* monoclinic Zr2NiGe2 [No. 12], (10-1) surface, no spin: r²SCAN E_vac − EF 3.95 eV
* Co2RuGa [Fm-3m], (110) surface: r²SCAN E_vac − EF 4.76 eV
* cubic Cu2HfIn [No. 225], (110) surface: r²SCAN E_vac − EF 4.62 eV
* ScMn6Sn4Ge2 [P6/mmm], (0001) surface: r²SCAN E_vac − EF 4.60 eV
* tetragonal MnCu [No. 123], (110) surface: r²SCAN E_vac − EF 4.70 eV
* orthorhombic SrPtIn4 [No. 63], (100) surface: r²SCAN E_vac − EF 3.87 eV
* monoclinic Sr2Co2Ge2N [No. 12], (20-1) surface: r²SCAN E_vac − EF 2.36 eV
* Sc3Al [P63/mmc], (10-10) surface: r²SCAN E_vac − EF 3.22 eV
* tetragonal ScCu6Si2 [No. 123], (102) surface: r²SCAN E_vac − EF 4.34 eV
* orthorhombic WNi2 [No. 71], (013) surface, no spin: r²SCAN E_vac − EF 5.03 eV
* FeCo2 [I4/mmm], (110) surface: r²SCAN E_vac − EF 4.86 eV
* L12 HfRh3, (111) surface: r²SCAN E_vac − EF 4.53 eV
* tetragonal ZrMo7 [No. 123], (211) surface: r²SCAN E_vac − EF 3.72 eV
* arsenopyrite-type RhSb2, (010) surface: r²SCAN E_vac − EF 4.68 eV
* monoclinic Sr2Rh2Al [No. 15], (100) surface: r²SCAN E_vac − EF 2.74 eV
* orthorhombic TaWB [No. 63], (041) surface: r²SCAN E_vac − EF 5.06 eV
* tetragonal MnCoAl2 [No. 139], (111) surface: r²SCAN E_vac − EF 4.25 eV
* LaAl2Si2 [P-3m1], (10-13) surface: r²SCAN E_vac − EF 4.09 eV
* rhombohedral Y4As3 [No. 166], (01-15) surface: r²SCAN E_vac − EF 3.21 eV
* Ca2NiRh4B4 [Fmmm], (111) surface, no spin: r²SCAN E_vac − EF 3.36 eV
* Hf2TiC2 [C2/m], (101) surface: r²SCAN E_vac − EF 3.42 eV
* orthorhombic Hf2CuGe4 [No. 63], (111) surface: r2SCAN+rVV10 E_vac − EF 4.37 eV
* cubic NbSn [No. 198], (110) surface: r²SCAN E_vac − EF 4.24 eV
* rhombohedral AsTe3 [No. 166], (11-26) surface: r2SCAN+rVV10 E_vac − EF 4.92 eV
* orthorhombic Ti2Ni3P3 [No. 62], (410) surface, no spin: r²SCAN E_vac − EF 4.61 eV
* orthorhombic NiIrSi [No. 62], (112) surface, no spin: r²SCAN E_vac − EF 5.02 eV
* tetragonal ThOs2Si2 [No. 139], (001) surface: r2SCAN+rVV10 E_vac − EF 2.50 eV
* hexagonal TiNb3S6 [No. 182], (0001) surface: r²SCAN E_vac − EF 3.21 eV
* In3Si23 [Pm-3n], (111) surface: r²SCAN E_vac − EF 4.27 eV
* monoclinic Hf2Ti2N3 [No. 12], (001) surface: r²SCAN E_vac − EF 3.48 eV
* C14 MgCo2 [No. 194], (10-10) surface: r²SCAN E_vac − EF 3.77 eV
* Li2SrAg2 [P4/mmm], (102) surface: r²SCAN E_vac − EF 2.88 eV